Q: What does rMS-RPBEl give for the (001) surface of Al12Cr (space group Im-3) (11.2 Å thick layer) (remark: doubtful: it includes the strain energy of another functional's geometry)?
A: The surface energy γ is 1.24 J m-2.

Task: estimate the SCAN+rVV10 result for a neutral P-on-Ca antisite in CaRh4P3 (space group P4/mmm) (32-atom cell, from the pure elements) (remark: doubtful: it includes the strain energy of another functional's geometry).
Answer: energy of formation 4.12 eV

Q: What does B1WC give for LiNbO3-type MgTiO3 (space group R3c)?
A: The calculated largest energy gap near the Fermi level is 4.940 eV and the calculated E_gap (HOMO-LUMO) is 4.940 eV.
Experimentally, MgTiO3 (geikielite, R-3) has a band gap of 3.7 eV.

Q: What does PET-OMat-S (machine-learned potential) give for the (100) surface of FeSbSe (space group P21/c) (11.3 Å thick layer)?
A: The surface energy γ is 0.86 J m-2.

Task: estimate the DFT-r2SCAN result for a Hf(Zr) center in Al3FeZr2 (space group R-3m) (1-in-8 replacement).
Answer: density of electronic states g(E) within roughly 0.4 eV on either side of the Fermi level 0.705 states/eV per atom, degree of spin polarisation around E_F 6.62 %, total magnetization of the cell 6.669 Bohr magnetons and largest local magnetic moment (spin contribution) 2.632 Bohr magnetons

Task: estimate the DFT-PBEsol result for the (001) surface of W6NbTa5 (space group Immm) (6.8 Å thick layer).
Answer: density of electronic states g(E) within roughly 0.2 eV on either side of the Fermi level 0.902 states/eV per atom

Task: estimate the DFT-r2SCAN result for K substituting for La in BaLaAl2O6 (space group Fm-3m) (1 in 4).
Answer: lattice parameter along the a axis 7.709 Å, average distance from the dopant site to its 12 nearest neighbors 2.819 Å and ΔV/V (per-atom volumes) 0.560 %

Task: estimate the DFT-PBEsol result for an Ir(Co) center in full-Heusler AlCo2Mn (1-in-16 replacement).
Answer: lattice parameter along the a axis 5.652 Å, average distance from the dopant site to its 8 nearest neighbors 2.508 Å and ΔV/V (per-atom volumes) 1.480 %

Task: estimate the DFT-HSE06 result for In5Cu10B5As2S18 (space group P1) (pair in the far arrangement) (remark: doubtful: it includes the strain energy of another functional's geometry).
Answer: energy of the pair relative to the two isolated defects 0.339 eV

Q: What does DFT-HSE06 give for the (100) surface of In4S3Se3 (space group C2) (9.8 Å film)?
A: The average nearest-neighbor distance is 2.528 Å, the film thickness (nucleus to nucleus) is 8.107 Å and the closest atom–atom distance is 2.467 Å.

Task: estimate the DFT-PBEsol result for the (100) surface of paramontroseite vanadium(IV) oxide (13.9 Å thick layer).
Answer: net spin moment 0.33 Bohr magnetons per atom

Q: What does DFT-PBEsol give for ordered Mg0.5Cd0.5S0.5Te0.125Se0.375 (space group I4/mmm)?
A: The bulk modulus B is 72 GPa.